Simulation summary

Formula, System, Functional, Remark, Result
Co(CO)* → Co* + CO* on the Al/Co-terminated (110) surface of CoAl, -, optB88-vdW//rev-vdW-DF2, this method puts whole depositions too far uphill; the program warned about an electronic state, reaction energy at infinite separation of the adsorbed species -0.53 eV
reaction HBr* → Br* + H* on N-terminated ε-TaN(10-11), -, rev-vdW-DF2, not checked against measurements, reaction energy at infinite separation of the adsorbed species -2.73 eV
Ir(CH3C(O)CC(CH3)O)(C2H4)2(a) → Ir(C2H4)2(a) + CH3C(O)CC(CH3)O(a) on iridium (211), -, rev-vdW-DF2, this method puts whole depositions too far uphill, reaction energy at infinite separation of the adsorbed species -0.95 eV
surface reaction C2H5(a) → CH3(a) + CH2(a) over Al-terminated TiAl(110) (γ phase), -, RPBE//rev-vdW-DF2, not checked against measurements, reaction energy at infinite separation of the adsorbed species 0.09 eV
a-Al2O3 with an OH site density of 7.2 sites/nm², "reaction O-H* + RuCpEt(CO)2 → O-RuEt(CO)2* + CpH (RuCpEt(CO)2 = dicarbonyl(cyclopentadienyl)(ethyl)ruthenium), 1.11 nm² cell", optB88-vdW//r2SCAN+rVV10, not checked against measurements; one patch of a glass that a learned potential made; the slab has a lower form, "reaction energy to the adsorbed products, relative to the separated reactants -0.58 eV; overall reaction energy, separated reactants to separated products -0.43 eV; by-product desorption energy 0.15 eV"
IrCl(CO)* dissociation to Ir(CO)* + Cl* on the IrAl(110) surface exposing both Al and Ir, -, optB88-vdW//rev-vdW-DF2, this method puts whole depositions too far uphill, reaction energy at infinite separation of the adsorbed species 0.34 eV
clean (0001) surface of ruthenium, "reaction Ru(chd)(CO)3 → Ru(chd)(CO)2* + CO* (Ru(chd)(CO)3 = tricarbonyl(1,3-cyclohexadiene)ruthenium) at a full inhibitor layer of butanethiol (bound by BuSH → C4H9S* + ½ H2; 5.7 per nm²), 1.57 nm² cell", rev-vdW-DF2//r2SCAN+rVV10, "not checked against measurements; a spectator ligand has slipped on or left its metal; the inhibitors move aside, over an unknown barrier", "reaction energy to the adsorbed products, relative to the separated reactants 1.35 eV"
Nb(110) whose terrace holds 3.3 Cl atoms per nm², "etch step *NbOCl2 + *Cl → NbOCl3(g) (the Nb is an adatom, and takes Cl from the terrace), 1.23 nm² cell", r2SCAN+rVV10, not checked against measurements; the initial surface has a lower form, reaction energy including product desorption 5.31 eV; E_rxn to the adsorbed product state 0.37 eV; reaction energy to the adsorbed product in its lowest form found -0.18 eV
bare C54-TiSi2(001), "reaction MoCl5 → MoCl4* + Cl* at a full inhibitor layer of trimethoxy(propyl)silane (bound by Si(nPr)(OMe)3 → SiC5H13O2* + CH3O*; 1.3 per nm²), less one molecule per cell,, 1.57 nm² cell", optB88-vdW//r2SCAN+rVV10, not checked against measurements; the slab has a lower form, "reaction energy to the adsorbed products, relative to the separated reactants -7.77 eV"
the reaction Al(MeCp)Cl* → Al(MeCp)* + Cl* on Al/Sc-terminated Al3Sc(111), -, r2SCAN+rVV10//rev-vdW-DF2, this method puts whole depositions too far uphill, reaction energy at infinite separation of the adsorbed species -0.27 eV
bare Cu(111), "reaction HfCp(NMe2)3 → C11H22HfN3* + H* (by C-H scission; HfCp(NMe2)3 = (cyclopentadienyl)tris(dimethylamido)hafnium) at a full inhibitor layer of pyridine (bound by pyridine → C5H4N* + ½ H2; 4.7 per nm²), less one molecule per cell,, 1.48 nm² cell", rev-vdW-DF2//r2SCAN+rVV10, "not checked against measurements; a product has no bond to the surface, and might desorb", "reaction energy to the adsorbed products, relative to the separated reactants 0.55 eV"
"SiCl2CH2CHCH2* dissociation to SiClCH2CHCH2* + Cl* on Si-terminated RhSi(011), a MnP-type structure indexed with b < a < c", -, rev-vdW-DF2, not checked against measurements, reaction energy at infinite separation of the adsorbed species -0.41 eV
a-Si3N4 with 4.3 NH2/nm² and 4.3 NH/nm², "reaction [CHO2]* + HfCl4 → Cl* + [CHO2]HfCl3 at a full inhibitor layer of HCOOH (bound by HCOOH + NH2* → CHO2* + NH3; 4.3 per nm²), less one molecule per cell,, 1.16 nm² cell", rev-vdW-DF2//r2SCAN+rVV10, not checked against measurements; its edge-sharing tetrahedra may be unusually reactive; one patch of a glass that a learned potential made; the slab has a lower form, "reaction energy to the adsorbed products, relative to the separated reactants -0.63 eV; overall reaction energy, separated reactants to separated products 0.29 eV"
reaction Rh(cod)(Cp)* → Rh(Cp)* + cod* on Rh(111), "cod: 1,5-cyclooctadiene", r2SCAN+rVV10//rev-vdW-DF2, this method puts whole depositions too far uphill; the slab's lower magnetic state isn't used, reaction energy at infinite separation of the adsorbed species -1.43 eV
amorphous MgSiO3, "reaction Si-O + H2O → Si-OH + H-O of one molecule with one Si-O bond, at one 1.62 Å bond picked as typical, with the attacked Si bonded to 4 O, and the leaving O to 1 Si and 2 Mg at angles of 98° and 130° to the bond", r2SCAN+rVV10, this method missed its lab check on reaction energies; a learned potential made the glass; other bonds change too; the search is unsure in glasses with a metal; the attacked bond doesn't fully break, E(product) − E(empty glass) − E(free molecule) 0.32 eV
CH2CO* → CH2C* + O* on Pt(111), -, optB88-vdW//rev-vdW-DF2, not checked against measurements, reaction energy at infinite separation of the adsorbed species 0.77 eV
SiCl3F* dissociation to SiCl3* + F* on the CoSi(100) surface exposing both Co and Si, -, optB88-vdW//rev-vdW-DF2, not checked against measurements, reaction energy at infinite separation of the adsorbed species -0.73 eV
bare Mo(110), "reaction MoCl5 → MoCl4* + Cl* at a full inhibitor layer of 3-hexyne (bound by hexyne → C6H9* + ½ H2; 3.3 per nm²), 1.54 nm² cell", rev-vdW-DF2//r2SCAN+rVV10, "not checked against measurements; a product has no bond to the surface, and might desorb", "reaction energy to the adsorbed products, relative to the separated reactants -1.70 eV"
reaction Ti(CH3)(Cp)* → Ti(Cp)* + CH3* on Si-terminated TiSi(210) (axes b < c < a), -, rev-vdW-DF2, this method puts whole depositions too far uphill, reaction energy at infinite separation of the adsorbed species 0.66 eV
a-HfO2 with an OH site density of 6.7 sites/nm², "reaction O-[C4H12NSi]* + HfCl4 → O-HfCl3* + [C4H12NSi]Cl at a full inhibitor layer of bis(dimethylamino)dimethylsilane (bound by SiMe2(NMe2)2 + H* → SiC4H12N* + C2H7N; 1.7 per nm²), less one molecule per cell,, 1.19 nm² cell", r2SCAN+rVV10, not checked against measurements; one patch of a glass that a learned potential made; other bonds change too, "reaction energy to the adsorbed products, relative to the separated reactants -0.76 eV; overall reaction energy, separated reactants to separated products -0.16 eV"
TiBr4* + AlH3* → AlH3Br* + TiBr3* step on the (110) surface of Al3Ti with Al termination, -, rev-vdW-DF2, this method puts whole depositions too far uphill; the program warned about an electronic state, reaction energy at infinite separation of the adsorbed species 0.09 eV
reaction SiN(C(CH3)(NCH3))(CH3)* → Me-amd* + Si* on Si-terminated IrSi(011) (axes b < a < c), "Me-amd: N,N'-dimethylacetamidinate", r2SCAN+rVV10//rev-vdW-DF2, not checked against measurements, reaction energy at infinite separation of the adsorbed species 0.33 eV
the reaction cyclo[C(CHCH2)CHCHCHCH]* → cyclo[C(CHCH)CHCHCHCH]* + H* on Ni(111), -, r2SCAN+rVV10//rev-vdW-DF2, not checked against measurements, reaction energy at infinite separation of the adsorbed species -0.03 eV
splitting of surface-bound Al(CH3CH(CH2)CH3)I into adsorbed Al(CH3CH(CH2)CH3) and one iodine adatom on an Al3Ta(110) slab terminated by aluminum, -, r2SCAN+rVV10//rev-vdW-DF2, this method puts whole depositions too far uphill, reaction energy at infinite separation of the adsorbed species 0.36 eV